[PET-MAD-S 1.6+D3(BJ) (machine-learned potential)] Te2O3F2 in P-1 (remark: without LO-TO splitting): highest zone-center phonon = 730 cm-1
[HSE06] monoclinic BaAg2SiTeS2Se in Cm, no. 8 (remark: doubtful: it includes the strain energy of another functional's geometry): energy of mixing from BaAg2SiS3Se and BaAg2SiTe3Se in the Cm structure = 17.23 meV/atom
[PBEsol] tetragonal MgY2Sc in P4/mmm, no. 123 (remark: doubtful: it relaxed to a cell whose proportions differ from the given one's by over 8%): density of states within about 0.2 eV of the Fermi level = 1.560 states/eV per atom, mean Fermi velocity = 1.870 10⁵ m/s, shear modulus (Hill average) = 18.27 GPa, Young's modulus (Hill average) = 48.07 GPa, elastic constant C11 = 68.41 GPa, elastic constant C12 = 24.21 GPa
[r²SCAN+rVV10] trigonal Ru2Al3 in P-3m1, no. 164: density of states within about 0.2 eV of the Fermi level = 0.344 states/eV per atom
[DD-RSH-CAM] LiTiRhPb in F-43m: calculated band gap = 1.23 eV
[HSE06] YAgZnAl2 in I4mm: lowest optical phonon at the zone centre (negative if imaginary) = 96.68 cm⁻¹
[PBEsol+DMFT] tetragonal Sr2MnO2Cl2 in I4/mmm, no. 139: calculated band gap = 2.64 eV
[HSE06] monoclinic MgZn2Hg3Se4Te2 in Cm, no. 8: calculated band gap = 1.12 eV
[r2SCAN] orthorhombic BaAsF in Cmcm, no. 63: calculated band gap = 0.00 eV
[MACE-MPA-0 (machine-learned potential)] hexagonal YNb2B6 in P6/mmm, no. 191: elastic constant C44 = 220.9 GPa, Poisson's ratio (Hill average) = 0.194, longitudinal speed of sound in a polycrystal = 9.251 km/s, transverse speed of sound in a polycrystal = 5.699 km/s, elastic Debye temperature = 863.6 K
[HSE12] tetragonal La6InAgZn4 in I4/mmm, no. 139, +2.4% uniaxial strain along [001]: density of states within about 0.4 eV of the Fermi level = 0.751 states/eV per atom
[r²SCAN+D3(BJ)] KB3S5 in P1, -1.2% uniaxial strain along [010]: energy relative to the unstrained cell = 1.702 meV/atom, uniaxial stress, positive in tension = -1.965 GPa
[PBEsol] Rb2CaCl2I2 in I4/mmm, at 3 GPa: volume = 32.5 Å³/atom
[SevenNet-0+D3(BJ) (machine-learned potential)] rhombohedral Rb2AuF in R-3m, no. 166: lowest optical phonon at the zone centre (negative if imaginary) = 58.51 cm⁻¹
[MACE-MPA-0 (machine-learned potential)] RhNi2Sn in P4/mmm: elastic constant C44 = 95.85 GPa, Poisson's ratio (Hill average) = 0.310, longitudinal speed of sound in a polycrystal = 5.230 km/s, transverse speed of sound in a polycrystal = 2.745 km/s, elastic Debye temperature = 380.9 K
[r²SCAN+rVV10] monoclinic Ti10CdIn in C2/m, no. 12, -3% uniaxial strain along [100]: volume = 17.5 Å³/atom
[PBEsol] tetragonal MgNbSb in P4/nmm, no. 129 (remark: without LO-TO splitting): highest zone-center phonon = 253 cm-1
[AM05] tetragonal Ti3Co2Ga in P4/mmm, no. 123: density of states within about 0.2 eV of the Fermi level = 1.020 states/eV per atom
[LDA] tetragonal HfPd5Al in P4/mmm, no. 123: formation energy = -0.83 eV/atom
[PBEsol] RbKCaSnO4 in P2/m, +3% biaxial strain in the (001) plane: mean in-plane stress, positive in tension = 5.277 GPa
[HSE06] orthorhombic ordered Al0.6Ga0.4P0.2As0.8 in Imm2, no. 44: volume = 22.4 Å³/atom
[PBEsol] chalcopyrite CuBSe2, -1.5% uniaxial strain along [110]: energy relative to the unstrained cell = 1.771 meV/atom, uniaxial stress, positive in tension = -2.307 GPa
[LDA] orthorhombic CaPbTi2O6 in Pmm2, no. 25 (remark: doubtful): hole mass (harmonic mean over directions) = 1.378 m_e
[PBEsol] triclinic ordered Mg0.2Zn0.8S0.8Te0.2 in P1, no. 1: formation energy = -0.82 eV/atom
[BEEF-vdW] orthorhombic LiGaSn in Fmmm, no. 69 (remark: doubtful: it relaxed to a cell whose proportions differ from the given one's by over 8%): formation energy = -0.13 eV/atom
[r2SCAN] rhombohedral In3P2 in R-3m, no. 166 (remark: without LO-TO splitting): highest zone-center phonon = 237 cm-1
[r2SCAN] orthorhombic In2SiSTe2 in Fmm2, no. 42: density of states within about 0.4 eV of the Fermi level = 0.411 states/eV per atom
[PBEsol] In2P2S2Te5Se in P1 (remark: doubtful): mean electronic relative permittivity = 12.24, long-wavelength refractive index (mean over directions) = 3.498
[r2SCAN] triclinic HfScAu8Zn2 in P-1, no. 2: formation energy = -0.46 eV/atom
[MACE-MPA-0 (machine-learned potential)] monoclinic CdSiGeO5 in C2/c, no. 15: formation energy = -2.01 eV/atom
[r2SCAN] monoclinic ordered Cs0.5Rb0.5PF4 in C2, no. 5: shear modulus (Hill average) = 4.68 GPa, Young's modulus (Hill average) = 12.71 GPa, Poisson's ratio (Hill average) = 0.359, longitudinal speed of sound in a polycrystal = 2.632 km/s, transverse speed of sound in a polycrystal = 1.235 km/s
[HSE06] monoclinic CaCuF4 in P21/c, no. 14: density = 3.554 g/cm³, mean distance to the nearest neighbour = 1.966 Å, lattice constant a = 5.713 Å, lattice constant b = 4.989 Å, lattice constant c = 6.250 Å, β of the conventional cell = 109.5 °